Simulation summary

Q: What does r2SCAN give for Ni5Pt3O12 [R-3]?
A: The largest atomic magnetic moment is 1.59 μ_B, the volume magnetization μ0M is 0.00 T and the energetic preference for ferromagnetism over the lowest-lying alternative ordering is -9 meV per magnetic atom.

Q: What does r2SCAN+U give for Ba6Mn5V2O3(PO4)(P2O7)5 [P1] (remark: the magnetic order is undecided)?
A: The largest atomic magnetic moment is 4.21 μ_B, the volume magnetization μ0M is 0.11 T and the energetic preference for ferromagnetism over the lowest-lying alternative ordering is -2 meV per magnetic atom.